compound & theory & remark & result \\
\hline
substitutional fluorine impurity (F_O) in an amorphous oxide of Ga and Zn in the atomic ratio 5:1 & HSE06 (relaxed in HSE06) & a learned potential made the glass; not checked against measurements & site-to-site standard deviation of the +1/-1 thermodynamic transition level 0.25 eV \\
interstitially incorporated H in amorphous In–Ga–Sn–Zn–O (atomic ratio In:Ga:Sn:Zn = 2:1:1:2) & HSE06 (relaxed in HSE06) & a learned potential made the glass; not checked against measurements; the RPA puts such levels lower in energy; some of its traps are shallow in r2SCAN, and may ionise in a larger cell & site-to-site standard deviation of the +1/-1 thermodynamic transition level 0.22 eV; site-to-site standard deviation of the +1/-1 thermodynamic transition level, allowing any energy-lowering hop in each charge state 0.23 eV \\
V_O in a-Sn-Zn-O (Sn:Zn = 1:2) & HSE & a learned potential made the glass; not checked against measurements; the RPA puts such levels lower in energy; some of its traps are shallow in r2SCAN, and may ionise in a larger cell & site-to-site standard deviation of the +2/0 thermodynamic transition level 0.45 eV; site-to-site standard deviation of the +2/0 thermodynamic transition level, allowing any energy-lowering hop in each charge state 0.43 eV; standard deviation among sites of the +2/0 charge transition level, both charge states confined to one site 0.30 eV \\
H_i defect in amorphous In-Nb oxide, cation ratio In:Nb = 5:1 & r²SCAN & a learned potential made the glass; not checked against measurements; the RPA puts such levels lower in energy; single trapped electrons weren't searched, and may be lower in hybrids; some of its traps are shallow in r2SCAN, and may ionise in a larger cell & site-to-site standard deviation of the +1/-1 thermodynamic transition level 0.23 eV; site-to-site standard deviation of the +1/-1 thermodynamic transition level, allowing any energy-lowering hop in each charge state 0.21 eV \\
H_O in low-density a-InGaZnO$_{4}$ (5.24 g/cm³) & HISS & a learned potential made the glass; not checked against measurements; some of its traps are shallow in r2SCAN, and may ionise in a larger cell; at some sites another trap is over 1 eV lower & site-to-site standard deviation of the +1/-1 thermodynamic transition level, allowing any energy-lowering hop in each charge state 0.26 eV \\